Relaxed structures from a DFT study of the reaction O-Zr(NEtMe)(OH)2* + H2O → O-Zr(OH)3* + HNEtMe (co-reactant's ligand exchange; following O-H* + Zr(NEtMe)4 → O-Zr(NEtMe)3* + HNEtMe and then O-Zr(NEtMe)3* + H2O → O-Zr(NEtMe)2(OH)* + HNEtMe and then O-Zr(NEtMe)2(OH)* + H2O → O-Zr(NEtMe)(OH)2* + HNEtMe; the grafted Zr is bonded to one O and one OH of the surface) on α-cristobalite SiO2(101) with 4.9 single silanols per nm²

They can include metastable forms, forms that only their symmetry keeps from distorting, and reference structures, such as a clean host or a free molecule. Many lattices were held, and may come from another functional. Learned potentials proposed many of the starting structures, and made any amorphous part.

A slab (6 C, 32 H, 2 N, 65 O, 32 Si and 1 Zr atoms), relaxed in r2SCAN+rVV10 with the first 40 atoms held:
138
Lattice="12.8567 0 0 -2.0524 12.6918 0 0 0 25" pbc="T T F"
H 7.08 2.814 6
H 3.353 5.987 6
H -0.375 9.16 6
H 8.755 12.333 6
H 1.73 0.184 6.474
H 10.859 3.357 6.474
H 7.132 6.53 6.474
H 3.405 9.703 6.474
O 5.86 1.102 7.332
O 2.133 4.275 7.332
O 11.262 7.448 7.332
O 7.535 10.621 7.332
Si 6.589 2.542 7.355
Si 2.862 5.715 7.355
Si -0.866 8.888 7.355
Si 8.264 12.061 7.355
Si 2.254 0.295 7.843
O 9.267 0.518 7.774
Si 11.383 3.467 7.843
O 5.539 3.691 7.774
Si 7.656 6.64 7.843
O 1.812 6.864 7.774
Si 3.929 9.813 7.843
O 10.941 10.037 7.774
O 0 2.816 7.898
O 9.129 5.989 7.898
O 5.402 9.162 7.898
O 1.675 12.335 7.898
Si 5.232 0.017 8.345
O 2.383 1.84 8.29
Si 1.505 3.19 8.345
O 11.512 5.013 8.29
Si 10.634 6.363 8.345
O 7.785 8.186 8.29
Si 6.907 9.536 8.345
O 4.058 11.358 8.29
O 7.806 2.577 8.414
O 4.078 5.75 8.414
O 0.351 8.923 8.414
O 9.481 12.096 8.414
Si 1.651 8.062 8.85
Si 9.108 1.72 8.853
O 10.408 2.677 8.866
Si 5.379 4.894 8.851
O 6.681 5.851 8.865
O 2.952 9.022 8.866
Si 10.78 11.238 8.854
O -0.774 12.193 8.866
O 5.216 0.66 9.828
O 1.524 3.838 9.819
O 10.663 7.014 9.82
O 6.917 10.188 9.823
O 1.468 7.437 10.327
O 10.574 10.662 10.349
O 8.937 1.148 10.359
O 5.201 4.318 10.35
O 9.2 5.352 11.223
O 5.443 8.542 11.233
Si 4.554 0.456 11.287
O 0.094 2.166 11.25
Si 0.857 3.597 11.263
Si 9.984 6.769 11.256
Si 6.25 9.944 11.267
O 1.715 11.736 11.303
O 3.57 1.682 11.647
O -0.181 4.796 11.584
O 8.959 7.973 11.585
O 5.241 11.155 11.63
Si 9.421 1.375 11.89
Si 5.678 4.555 11.881
Si 1.936 7.685 11.858
Si 11.073 10.855 11.88
O 7.145 3.935 12.147
O 3.407 7.076 12.142
O -0.322 10.22 12.094
O 10.886 0.766 12.167
O 5.812 6.128 12.228
O 2.062 9.258 12.157
O 9.525 2.942 12.263
O -1.66 12.42 12.262
O 5.765 0.496 12.372
Si 12.445 1.121 12.391
O 2.011 3.656 12.389
Si 8.692 4.319 12.372
O 11.137 6.788 12.392
Si 4.948 7.484 12.366
O 7.412 9.956 12.393
Si 1.223 10.625 12.392
Si -0.394 5.922 12.732
Si 8.736 9.09 12.739
Si 5.019 12.319 12.725
O 8.358 0.596 12.84
Si 3.339 2.817 12.794
O 4.622 3.808 12.845
O 0.878 6.917 12.817
O 10.008 10.082 12.831
O 8.928 5.013 13.83
O 5.182 8.162 13.833
O -0.161 1.793 13.855
O 1.498 11.161 13.864
H 6.098 8.141 14.149
H 0.758 1.791 14.169
O 2.998 2.193 14.238
H 9.84 4.978 14.157
O -0.741 5.205 14.156
O 8.38 8.36 14.154
O 4.662 11.656 14.192
H -0.328 4.351 14.333
H 8.743 7.477 14.297
H 5.023 10.784 14.403
H 3.726 1.769 14.776
H 2.517 8.532 14.788
H -1.08 10.641 15.127
H 5.747 1.304 15.258
H 2.047 0.194 15.412
H 10.597 11.933 15.409
O 4.912 0.925 15.548
Zr 2.461 11.621 15.56
C 2.286 8.363 15.844
C -1.443 11.364 15.863
H 2.114 7.293 15.976
H 1.351 8.884 16.083
C -0.312 12.295 16.287
H 4.347 8.295 16.455
N 3.648 10.274 16.557
C 3.43 8.848 16.717
H 11.003 10.811 16.712
N 0.861 11.601 16.811
H 5.739 10.285 16.941
H 1.377 0.333 17.028
H 4.921 11.84 17.164
C 4.804 10.756 17.287
H 3.221 8.618 17.777
H -0.094 10.157 18.05
C 0.644 10.972 18.094
H 4.719 10.556 18.366
H 1.582 10.55 18.463
H 0.282 11.7 18.837

A slab (3 C, 25 H, 1 N, 66 O, 32 Si and 1 Zr atoms), relaxed in r2SCAN+rVV10 with the first 40 atoms held:
128
Lattice="12.8567 0 0 -2.0524 12.6918 0 0 0 25" pbc="T T F"
H 7.08 2.814 6
H 3.353 5.987 6
H -0.375 9.16 6
H 8.755 12.333 6
H 1.73 0.184 6.474
H 10.859 3.357 6.474
H 7.132 6.53 6.474
H 3.405 9.703 6.474
O 5.86 1.102 7.332
O 2.133 4.275 7.332
O 11.262 7.448 7.332
O 7.535 10.621 7.332
Si 6.589 2.542 7.355
Si 2.862 5.715 7.355
Si -0.866 8.888 7.355
Si 8.264 12.061 7.355
Si 2.254 0.295 7.843
O 9.267 0.518 7.774
Si 11.383 3.467 7.843
O 5.539 3.691 7.774
Si 7.656 6.64 7.843
O 1.812 6.864 7.774
Si 3.929 9.813 7.843
O 10.941 10.037 7.774
O 0 2.816 7.898
O 9.129 5.989 7.898
O 5.402 9.162 7.898
O 1.675 12.335 7.898
Si 5.232 0.017 8.345
O 2.383 1.84 8.29
Si 1.505 3.19 8.345
O 11.512 5.013 8.29
Si 10.634 6.363 8.345
O 7.785 8.186 8.29
Si 6.907 9.536 8.345
O 4.058 11.358 8.29
O 7.806 2.577 8.414
O 4.078 5.75 8.414
O 0.351 8.923 8.414
O 9.481 12.096 8.414
Si 9.109 1.721 8.851
O 10.408 2.679 8.865
Si 5.379 4.892 8.852
O 6.68 5.85 8.865
Si 1.651 8.063 8.851
O 2.953 9.021 8.866
Si 10.778 11.237 8.851
O -0.774 12.191 8.867
O 5.232 0.677 9.818
O 1.529 3.83 9.825
O 10.666 7.018 9.817
O 6.907 10.169 9.833
O 1.469 7.451 10.336
O 10.547 10.655 10.339
O 8.948 1.146 10.355
O 5.199 4.315 10.351
O 9.192 5.358 11.208
O 1.738 11.711 11.228
Si 4.56 0.442 11.267
O 0.101 2.159 11.259
Si 0.872 3.585 11.274
Si 9.985 6.77 11.251
O 5.454 8.544 11.303
Si 6.261 9.947 11.29
O 3.557 1.65 11.637
O -0.159 4.79 11.598
O 8.963 7.975 11.583
O 5.263 11.167 11.649
Si 9.438 1.386 11.883
Si 5.678 4.532 11.883
Si 1.934 7.689 11.869
Si 11.072 10.842 11.861
O -0.317 10.203 12.021
O 7.153 3.925 12.135
O 10.896 0.764 12.169
O 9.55 2.955 12.241
O 5.799 6.104 12.246
O 3.4 7.071 12.152
O 2.068 9.261 12.189
O -1.651 12.405 12.245
Si 1.215 10.632 12.332
O 5.757 0.483 12.363
Si 12.458 1.106 12.394
O 2.024 3.627 12.405
Si 8.698 4.321 12.358
O 11.136 6.777 12.387
Si 4.941 7.461 12.401
O 7.435 9.967 12.405
Si -0.392 5.919 12.738
Si 8.75 9.085 12.745
Si 5.031 12.347 12.728
O 8.364 0.63 12.833
Si 3.348 2.774 12.799
O 4.635 3.761 12.843
O 0.873 6.923 12.825
O 10.033 10.065 12.836
O 8.933 5.014 13.817
O 1.437 11.25 13.784
O -0.138 1.756 13.864
O 5.153 8.086 13.901
H 9.843 4.972 14.149
H 0.782 1.737 14.175
O 3.012 2.128 14.236
O -0.751 5.211 14.162
H 6.074 8.091 14.204
O 8.392 8.347 14.154
O 4.685 11.721 14.209
H 8.754 7.463 14.293
H -0.304 4.384 14.375
H 5.166 10.948 14.528
H 3.707 1.642 14.76
H -1.104 10.928 15.031
H 3.995 9.092 15.467
Zr 2.47 11.401 15.473
O 4.818 0.718 15.627
H 5.653 1.191 15.608
H 10.7 12.109 15.83
O 3.635 9.881 15.888
H 2.226 0.166 16.005
C -1.371 11.366 15.996
H 11.071 10.575 16.625
C -0.147 12.014 16.636
N 0.984 11.106 16.808
H -0.039 9.418 17.595
H -0.413 12.46 17.608
C 0.792 10.097 17.829
H 1.696 9.494 17.927
H 0.578 10.558 18.805

A slab (3 C, 25 H, 1 N, 66 O, 32 Si and 1 Zr atoms), relaxed in r2SCAN+rVV10 with the first 40 atoms held:
128
Lattice="12.8567 0 0 -2.0524 12.6918 0 0 0 25" pbc="T T F"
H 7.08 2.814 6
H 3.353 5.987 6
H -0.375 9.16 6
H 8.755 12.333 6
H 1.73 0.184 6.474
H 10.859 3.357 6.474
H 7.132 6.53 6.474
H 3.405 9.703 6.474
O 5.86 1.102 7.332
O 2.133 4.275 7.332
O 11.262 7.448 7.332
O 7.535 10.621 7.332
Si 6.589 2.542 7.355
Si 2.862 5.715 7.355
Si -0.866 8.888 7.355
Si 8.264 12.061 7.355
Si 2.254 0.295 7.843
O 9.267 0.518 7.774
Si 11.383 3.467 7.843
O 5.539 3.691 7.774
Si 7.656 6.64 7.843
O 1.812 6.864 7.774
Si 3.929 9.813 7.843
O 10.941 10.037 7.774
O 0 2.816 7.898
O 9.129 5.989 7.898
O 5.402 9.162 7.898
O 1.675 12.335 7.898
Si 5.232 0.017 8.345
O 2.383 1.84 8.29
Si 1.505 3.19 8.345
O 11.512 5.013 8.29
Si 10.634 6.363 8.345
O 7.785 8.186 8.29
Si 6.907 9.536 8.345
O 4.058 11.358 8.29
O 7.806 2.577 8.414
O 4.078 5.75 8.414
O 0.351 8.923 8.414
O 9.481 12.096 8.414
Si 9.109 1.721 8.85
O 10.408 2.678 8.864
Si 5.379 4.892 8.852
O 6.679 5.851 8.864
Si 1.651 8.062 8.851
O 2.953 9.021 8.866
Si 10.778 11.237 8.851
O -0.773 12.189 8.866
O 5.228 0.668 9.821
O 1.535 3.835 9.822
O 10.669 7.02 9.815
O 6.898 10.175 9.832
O 5.204 4.309 10.349
O 1.469 7.446 10.334
O 10.544 10.663 10.342
O 8.946 1.145 10.352
O 0.127 2.151 11.249
O 9.192 5.365 11.206
Si 9.99 6.773 11.25
Si 4.571 0.45 11.279
Si 0.883 3.585 11.271
O 5.452 8.555 11.306
Si 6.262 9.958 11.294
O 1.755 11.716 11.282
O 3.566 1.66 11.634
O -0.159 4.781 11.595
O 8.973 7.981 11.582
O 5.268 11.177 11.67
Si 9.45 1.391 11.874
Si 5.688 4.533 11.878
Si 1.939 7.678 11.866
Si 11.078 10.843 11.861
O -0.312 10.199 12.006
O 10.91 0.767 12.145
O 7.162 3.922 12.132
O 3.408 7.062 12.142
O 9.566 2.961 12.225
O 5.814 6.108 12.226
O 2.073 9.249 12.187
O -1.64 12.404 12.258
O 5.778 0.513 12.361
Si 12.469 1.108 12.387
O 2.036 3.639 12.401
Si 8.706 4.321 12.353
O 11.144 6.775 12.384
Si 4.947 7.457 12.391
O 7.445 9.973 12.399
Si 1.216 10.614 12.352
Si -0.389 5.91 12.735
Si 8.756 9.09 12.744
Si 5.043 12.367 12.741
O 8.384 0.64 12.835
Si 3.357 2.782 12.798
O 4.643 3.771 12.843
O 0.881 6.909 12.822
O 10.041 10.067 12.84
O 8.942 5.009 13.814
O 1.41 11.18 13.832
O -0.144 1.776 13.852
O 5.158 8.068 13.898
H 9.853 4.967 14.145
H 0.765 1.734 14.191
O 3.017 2.133 14.231
O -0.75 5.199 14.157
H 6.079 8.083 14.199
O 8.389 8.352 14.152
O 4.685 11.776 14.229
H 8.763 7.476 14.303
H -0.319 4.36 14.358
H 5.149 11.004 14.579
H 3.68 1.603 14.749
H -0.455 12.282 15.217
H 4.083 9.099 15.291
Zr 2.449 11.316 15.513
H 5.605 1.084 15.591
O 4.756 0.639 15.659
O 3.724 9.85 15.783
C -0.505 12.599 16.264
H 0.537 0.281 16.445
H 2.244 0.736 16.415
N 1.111 10.847 16.981
H -0.97 10.666 17.09
C -0.198 11.446 17.202
H 0.566 8.977 17.815
H 2.31 9.303 17.768
C 1.332 9.76 17.925
H -0.268 11.795 18.246
H 1.282 10.123 18.962

A slab (3 C, 25 H, 1 N, 66 O, 32 Si and 1 Zr atoms), relaxed in r2SCAN+rVV10 with the first 40 atoms held:
128
Lattice="12.8567 0 0 -2.0524 12.6918 0 0 0 25" pbc="T T F"
H 7.08 2.814 6
H 3.353 5.987 6
H -0.375 9.16 6
H 8.755 12.333 6
H 1.73 0.184 6.474
H 10.859 3.357 6.474
H 7.132 6.53 6.474
H 3.405 9.703 6.474
O 5.86 1.102 7.332
O 2.133 4.275 7.332
O 11.262 7.448 7.332
O 7.535 10.621 7.332
Si 6.589 2.542 7.355
Si 2.862 5.715 7.355
Si -0.866 8.888 7.355
Si 8.264 12.061 7.355
Si 2.254 0.295 7.843
O 9.267 0.518 7.774
Si 11.383 3.467 7.843
O 5.539 3.691 7.774
Si 7.656 6.64 7.843
O 1.812 6.864 7.774
Si 3.929 9.813 7.843
O 10.941 10.037 7.774
O 0 2.816 7.898
O 9.129 5.989 7.898
O 5.402 9.162 7.898
O 1.675 12.335 7.898
Si 5.232 0.017 8.345
O 2.383 1.84 8.29
Si 1.505 3.19 8.345
O 11.512 5.013 8.29
Si 10.634 6.363 8.345
O 7.785 8.186 8.29
Si 6.907 9.536 8.345
O 4.058 11.358 8.29
O 7.806 2.577 8.414
O 4.078 5.75 8.414
O 0.351 8.923 8.414
O 9.481 12.096 8.414
Si 9.109 1.721 8.851
O 10.408 2.678 8.865
Si 5.379 4.892 8.852
O 6.68 5.851 8.865
Si 1.651 8.063 8.852
O 2.953 9.02 8.866
Si 10.777 11.237 8.852
O -0.774 12.19 8.867
O 5.23 0.668 9.823
O 1.532 3.829 9.825
O 10.668 7.016 9.818
O 6.908 10.173 9.831
O 1.468 7.454 10.337
O 10.54 10.657 10.34
O 8.943 1.147 10.354
O 5.201 4.314 10.351
O 9.196 5.352 11.208
Si 4.564 0.436 11.275
O 0.11 2.149 11.252
Si 0.876 3.578 11.274
Si 9.989 6.764 11.252
O 5.456 8.54 11.29
Si 6.264 9.943 11.287
O 1.742 11.706 11.251
O 3.565 1.647 11.645
O -0.159 4.779 11.6
O 8.966 7.968 11.585
O 5.264 11.16 11.655
Si 9.439 1.382 11.88
Si 5.682 4.532 11.882
Si 1.933 7.686 11.872
Si 11.071 10.837 11.86
O -0.32 10.192 12.004
O 7.156 3.923 12.135
O 3.403 7.069 12.146
O 10.898 0.758 12.153
O 9.552 2.95 12.243
O 5.804 6.104 12.243
O 2.065 9.255 12.203
Si 1.205 10.623 12.346
O -1.65 12.398 12.252
O 5.762 0.477 12.371
Si 12.459 1.1 12.389
O 2.027 3.621 12.407
Si 8.701 4.316 12.358
O 11.141 6.769 12.387
Si 4.943 7.46 12.39
O 7.437 9.959 12.402
Si -0.39 5.909 12.739
Si 8.752 9.079 12.746
Si 5.037 12.34 12.734
O 8.368 0.624 12.834
Si 3.353 2.774 12.803
O 4.638 3.765 12.844
O 0.877 6.911 12.826
O 10.034 10.06 12.838
O 8.936 5.01 13.817
O 1.394 11.231 13.806
O -0.15 1.761 13.856
O 5.157 8.095 13.886
H 9.847 4.968 14.148
H 0.758 1.714 14.193
O 3.024 2.134 14.245
O -0.747 5.199 14.163
H 6.075 8.089 14.2
O 8.391 8.341 14.154
O 4.7 11.708 14.216
H 8.753 7.457 14.295
H -0.316 4.36 14.362
H 5.121 10.881 14.484
H 3.721 1.659 14.763
H 3.946 9.072 15.262
Zr 2.483 11.443 15.454
O 4.898 0.73 15.624
H 5.705 1.248 15.664
O 3.524 9.798 15.739
H 0.754 9.417 16.099
H -0.638 10.123 16.9
N 1.087 11.317 16.913
C 0.455 10.002 16.982
H -0.556 12.419 17.647
H 3.059 0.572 17.663
C 0.525 12.296 17.818
H 0.314 8.23 18.218
C 0.81 9.205 18.23
H 1.89 9.042 18.275
H 0.663 12.019 18.872
H 0.5 9.725 19.139

A slab (3 C, 25 H, 1 N, 66 O, 32 Si and 1 Zr atoms), relaxed in r2SCAN+rVV10 with the first 40 atoms held:
128
Lattice="12.8567 0 0 -2.0524 12.6918 0 0 0 25" pbc="T T F"
H 7.08 2.814 6
H 3.353 5.987 6
H -0.375 9.16 6
H 8.755 12.333 6
H 1.73 0.184 6.474
H 10.859 3.357 6.474
H 7.132 6.53 6.474
H 3.405 9.703 6.474
O 5.86 1.102 7.332
O 2.133 4.275 7.332
O 11.262 7.448 7.332
O 7.535 10.621 7.332
Si 6.589 2.542 7.355
Si 2.862 5.715 7.355
Si -0.866 8.888 7.355
Si 8.264 12.061 7.355
Si 2.254 0.294 7.843
O 9.266 0.518 7.774
Si 11.383 3.467 7.843
O 5.539 3.691 7.774
Si 7.656 6.64 7.843
O 1.812 6.864 7.774
Si 3.929 9.813 7.843
O 10.942 10.037 7.774
O 0 2.816 7.898
O 9.129 5.989 7.898
O 5.402 9.162 7.898
O 1.675 12.335 7.898
Si 5.232 0.017 8.345
O 2.383 1.84 8.29
Si 1.505 3.19 8.345
O 11.512 5.013 8.29
Si 10.634 6.363 8.345
O 7.785 8.186 8.29
Si 6.907 9.536 8.345
O 4.058 11.358 8.29
O 7.806 2.577 8.414
O 4.078 5.75 8.414
O 0.351 8.923 8.414
O 9.48 12.096 8.414
Si 9.109 1.721 8.849
Si 1.649 8.063 8.848
Si 10.779 11.238 8.848
O 10.409 2.678 8.866
Si 5.378 4.893 8.854
O 6.681 5.848 8.865
O 2.952 9.02 8.868
O -0.773 12.192 8.867
O 5.251 0.665 9.827
O 1.547 3.835 9.822
O 10.644 7.011 9.825
O 6.924 10.152 9.839
O 8.949 1.13 10.346
O 1.437 7.45 10.326
O 10.56 10.658 10.337
O 5.187 4.322 10.353
O 0.112 2.161 11.231
O 1.779 11.681 11.237
Si 4.591 0.415 11.277
Si 0.891 3.582 11.268
O 9.207 5.373 11.275
Si 10.001 6.783 11.286
O 5.481 8.517 11.32
Si 6.3 9.909 11.303
O -0.134 4.783 11.607
O 8.999 7.996 11.647
O 5.296 11.137 11.648
O 3.587 1.614 11.661
Si 1.954 7.654 11.845
Si -1.748 10.858 11.846
Si 9.465 1.378 11.862
Si 5.692 4.524 11.881
O -0.288 10.192 11.994
O 10.922 0.744 12.134
O 7.159 3.882 12.087
O 3.418 7.012 12.052
O 9.572 2.944 12.21
O 2.105 9.224 12.189
O -1.592 12.424 12.214
O 5.819 6.084 12.275
Si 1.244 10.589 12.318
O 5.78 0.431 12.389
Si 12.48 1.104 12.364
O 2.043 3.596 12.402
Si 8.692 4.294 12.373
O 11.185 6.782 12.387
Si 4.938 7.433 12.411
O 7.463 9.95 12.422
Si -0.362 5.91 12.75
Si 5.084 12.323 12.713
O 8.399 0.619 12.827
Si 3.37 2.758 12.8
O 4.655 3.741 12.846
O 0.914 6.906 12.835
Si 8.811 9.123 12.804
O 10.076 10.125 12.847
O -0.137 1.76 13.837
O 1.459 11.185 13.79
O 8.826 4.892 13.874
O 5.162 8.003 13.905
H 0.773 1.724 14.168
O 3.035 2.12 14.247
H 9.715 5.099 14.191
O -0.692 5.201 14.177
O 4.781 11.672 14.208
H -0.35 4.311 14.316
O 8.675 8.488 14.285
H 7.905 7.933 14.448
H 4.55 8.597 14.391
H 5.296 10.899 14.479
H 3.733 1.643 14.75
Zr 2.638 11.411 15.352
O 4.974 0.683 15.606
O 3.773 9.711 15.558
H 5.751 1.245 15.662
H 0.96 9.269 16.001
H 3.599 9.102 16.283
H -0.46 10.055 16.673
H 1.734 0.638 16.772
C 0.613 9.896 16.834
N 1.36 11.144 16.892
H -1.2 12.007 17.552
C 1.663 0.036 17.683
H 0.739 9.31 17.758
C 0.942 12.038 17.962
H 3.77 0.108 18.093
H 1.39 0.696 18.511
H 0.882 11.475 18.907

A slab (3 C, 25 H, 1 N, 66 O, 32 Si and 1 Zr atoms), relaxed in r2SCAN+rVV10 with the first 40 atoms held:
128
Lattice="12.8567 0 0 -2.0524 12.6918 0 0 0 27.5" pbc="T T F"
H 7.08 2.814 6
H 3.353 5.987 6
H -0.375 9.16 6
H 8.755 12.333 6
H 1.73 0.184 6.474
H 10.859 3.357 6.474
H 7.132 6.53 6.474
H 3.405 9.703 6.474
O 5.86 1.102 7.332
O 2.133 4.275 7.332
O 11.262 7.448 7.332
O 7.535 10.621 7.332
Si 6.589 2.542 7.355
Si 2.862 5.715 7.355
Si -0.866 8.888 7.355
Si 8.264 12.061 7.355
Si 2.254 0.294 7.843
O 9.266 0.518 7.774
Si 11.383 3.467 7.843
O 5.539 3.691 7.774
Si 7.656 6.64 7.843
O 1.812 6.864 7.774
Si 3.929 9.813 7.843
O 10.942 10.037 7.774
O 0 2.816 7.898
O 9.129 5.989 7.898
O 5.402 9.162 7.898
O 1.675 12.335 7.898
Si 5.232 0.017 8.345
O 2.383 1.84 8.29
Si 1.505 3.19 8.345
O 11.512 5.013 8.29
Si 10.634 6.363 8.345
O 7.785 8.186 8.29
Si 6.907 9.536 8.345
O 4.058 11.358 8.29
O 7.806 2.577 8.414
O 4.078 5.75 8.414
O 0.351 8.923 8.414
O 9.48 12.096 8.414
Si 9.109 1.721 8.849
Si 1.649 8.062 8.848
Si 10.779 11.238 8.848
O 10.408 2.678 8.866
Si 5.377 4.893 8.854
O 6.68 5.848 8.865
O 2.952 9.019 8.868
O -0.773 12.192 8.866
O 5.252 0.665 9.827
O 1.546 3.834 9.823
O 10.646 7.009 9.825
O 6.925 10.152 9.838
O 8.949 1.131 10.347
O 1.437 7.45 10.327
O 10.559 10.66 10.338
O 5.185 4.319 10.352
O 0.119 2.155 11.235
O 1.782 11.676 11.232
Si 4.593 0.411 11.277
Si 0.893 3.578 11.27
O 9.21 5.366 11.272
Si 10.003 6.778 11.286
O 5.48 8.513 11.315
Si 6.3 9.904 11.301
O -0.134 4.775 11.611
O 8.999 7.989 11.646
O 5.296 11.133 11.648
O 3.588 1.608 11.664
Si 1.953 7.651 11.847
Si -1.749 10.855 11.848
Si 9.466 1.376 11.863
Si 5.692 4.521 11.879
O -0.288 10.189 11.993
O 10.924 0.742 12.13
O 7.16 3.879 12.082
O 3.417 7.009 12.051
O 9.572 2.941 12.218
O 2.104 9.221 12.192
O -1.593 12.419 12.224
O 5.819 6.082 12.272
Si 1.244 10.587 12.315
O 5.782 0.425 12.389
Si 12.48 1.1 12.367
O 2.048 3.595 12.401
Si 8.692 4.291 12.372
O 11.185 6.775 12.388
Si 4.938 7.431 12.407
O 7.463 9.944 12.421
Si 5.087 12.318 12.713
O 8.401 0.614 12.826
Si 3.373 2.755 12.801
O 4.658 3.737 12.847
Si -0.362 5.905 12.753
O 0.914 6.901 12.836
Si 8.811 9.116 12.803
O 10.076 10.119 12.846
O -0.141 1.759 13.84
O 1.46 11.191 13.784
O 8.821 4.897 13.871
O 5.163 8.004 13.9
H 0.768 1.721 14.173
O 3.037 2.119 14.249
H 9.71 5.102 14.19
O -0.692 5.198 14.182
O 4.786 11.667 14.208
H -0.357 4.304 14.317
O 8.675 8.48 14.283
H 7.91 7.917 14.443
H 4.548 8.595 14.386
H 5.301 10.893 14.476
H 3.736 1.642 14.751
Zr 2.64 11.41 15.345
O 3.765 9.704 15.548
O 4.98 0.681 15.604
H 5.756 1.244 15.664
H 0.946 9.278 15.967
H 3.582 9.093 16.269
H -0.476 10.07 16.627
H 1.717 0.63 16.759
C 0.594 9.902 16.8
N 1.349 11.145 16.874
H -1.214 12.002 17.547
C 1.65 0.03 17.671
H 0.704 9.31 17.721
C 0.931 12.034 17.947
H 3.757 0.104 18.08
H 1.381 0.692 18.5
H 0.872 11.468 18.89

A slab (3 C, 27 H, 1 N, 67 O, 32 Si and 1 Zr atoms), relaxed in r2SCAN+rVV10 with the first 40 atoms held:
131
Lattice="12.8567 0 0 -2.0524 12.6918 0 0 0 27.5" pbc="T T F"
H 7.08 2.814 6
H 3.353 5.987 6
H -0.375 9.16 6
H 8.755 12.333 6
H 1.73 0.184 6.474
H 10.859 3.357 6.474
H 7.132 6.53 6.474
H 3.405 9.703 6.474
O 5.86 1.102 7.332
O 2.133 4.275 7.332
O 11.262 7.448 7.332
O 7.535 10.621 7.332
Si 6.589 2.542 7.355
Si 2.862 5.715 7.355
Si -0.866 8.888 7.355
Si 8.264 12.061 7.355
Si 2.254 0.294 7.843
O 9.266 0.518 7.774
Si 11.383 3.467 7.843
O 5.539 3.691 7.774
Si 7.656 6.64 7.843
O 1.812 6.864 7.774
Si 3.929 9.813 7.843
O 10.942 10.037 7.774
O 0 2.816 7.898
O 9.129 5.989 7.898
O 5.402 9.162 7.898
O 1.675 12.335 7.898
Si 5.232 0.017 8.345
O 2.383 1.84 8.29
Si 1.505 3.19 8.345
O 11.512 5.013 8.29
Si 10.634 6.363 8.345
O 7.785 8.186 8.29
Si 6.907 9.536 8.345
O 4.058 11.358 8.29
O 7.806 2.577 8.414
O 4.078 5.75 8.414
O 0.351 8.923 8.414
O 9.48 12.096 8.414
Si 9.108 1.72 8.85
Si 1.647 8.061 8.848
O 10.408 2.676 8.867
Si 5.377 4.892 8.855
O 6.681 5.847 8.866
O 2.951 9.018 8.868
Si 10.781 11.239 8.851
O -0.773 12.194 8.866
O 5.256 0.676 9.821
O 1.546 3.842 9.817
O 10.646 7.003 9.828
O 6.918 10.156 9.839
O 8.936 1.131 10.347
O 1.426 7.438 10.32
O 10.584 10.671 10.349
O 5.182 4.316 10.352
O 0.118 2.146 11.208
O 1.805 11.662 11.202
Si 4.602 0.406 11.27
Si 0.888 3.572 11.259
O 9.216 5.355 11.278
Si 10.009 6.767 11.29
O 5.505 8.487 11.303
Si 6.304 9.891 11.307
O -0.147 4.761 11.606
O 3.579 1.587 11.663
O 9.009 7.981 11.653
O 5.287 11.099 11.683
Si 1.954 7.632 11.836
Si 9.452 1.362 11.866
Si 5.687 4.506 11.881
Si -1.732 10.869 11.863
O 3.421 6.989 12.021
O -0.266 10.22 12.035
O 10.917 0.736 12.114
O 7.157 3.867 12.08
O 9.561 2.926 12.231
O 2.11 9.201 12.176
O 5.817 6.064 12.283
Si 1.285 10.586 12.306
O -1.597 12.433 12.254
O 5.793 0.433 12.376
Si 12.467 1.113 12.355
O 2.044 3.59 12.386
Si 8.687 4.281 12.375
O 11.192 6.767 12.392
Si 4.937 7.416 12.394
O 7.478 9.935 12.417
Si 5.072 12.301 12.733
O 8.4 0.587 12.833
Si 3.361 2.739 12.792
O 4.653 3.714 12.844
Si -0.358 5.888 12.753
O 0.922 6.879 12.831
Si 8.826 9.114 12.804
O 10.091 10.118 12.851
O -0.177 1.818 13.813
O 1.584 11.2 13.754
O 8.814 4.892 13.873
O 5.135 8.014 13.879
H 0.729 1.791 14.158
O 2.993 2.111 14.236
H 9.703 5.102 14.189
O -0.678 5.174 14.18
O 4.752 11.667 14.234
H -0.404 4.253 14.272
O 8.701 8.481 14.288
H 7.958 7.887 14.44
H 4.458 8.531 14.376
H 5.211 10.843 14.453
H 3.646 1.57 14.737
H 1.581 0.015 15.267
H -0.412 9.662 15.415
Zr 2.593 11.305 15.438
O 3.655 9.558 15.501
O 4.778 0.608 15.669
H 5.529 1.198 15.767
H -1.661 11.504 15.774
H 1.063 8.814 15.888
C -0.995 12.292 16.133
C 0.314 9.535 16.231
H 3.958 9.188 16.336
H 0.436 0.386 16.571
N 0.956 10.792 16.612
H -0.215 9.086 17.083
C 0.012 11.769 17.154
H 0.586 12.617 17.55
O 3.386 11.29 17.768
H 2.453 10.972 17.875
H -0.526 11.324 18.007
H 3.426 12.157 18.186
